Ag1 Al5 [Pmmn], at 1.5 GPa
functional: EAM (force field)
volume per atom: 16.7 Å3/atom

ordered KTa0.5Nb0.5O3 [P4/mmm], +4.5% shear strain between [110] and [001]
functional: PBEsol
remark: doubtful
average electron effective mass: 0.40 m_e

Ga4AsSb3 [Cmmm], on the lattice of In4AsSb3
functional: PBEsol
calculated energy band gap: 0.00 eV
experiment: unstrained GaAs0.25Sb0.75 (alloy, F-43m): band gap = 0.68 eV (polycrystal, 300 K, optical)

ordered Cd0.5Zn0.5SnO2 [Imm2], at 3 GPa
functional: r²SCAN+rVV10
average electron effective mass: 0.75 m_e